{"compound": "InGaAsSb", "space_group": "R3m", "system": "+1.5% biaxial strain in the (0001) plane", "method": "PBE+D3(BJ)", "electronic density of states near the Fermi level (within about 0.2 eV) [states/eV per atom]": 0.092}